## HfO$_2$(001) (monoclinic, aminated, 3.8 bridging NH$_2$ + 3.8 bridging OH per nm²), surface Hf atom (bonded to 5 O and N, and to O of the adsorbate; 1.2 Å below the adsorbate-free surface's top heavy atom) beside reacted CoCp(CO)2 (turned into C7H7CoNO2 (with NH2 from the slab, on Hf)), θ = 0.95 nm⁻²
HSE06 ΔSCF on r2SCAN+rVV10 geometries results
remark: its lab check passed, but had no case like this; the surface is metastable, as it has a lower form; other products may be lower; less sure, as electrons probably drifted into a level that the hole pulls down; less sure for a transition metal in a compound
Hf 4f7/2 binding energy shift relative to the substrate peak: -0.11 eV